DFT results

Compound	Method	Maximum site-projected spin moment [Bohr magnetons]
åkermanite-type Sr2CuSi2O7	LDA+U	0.704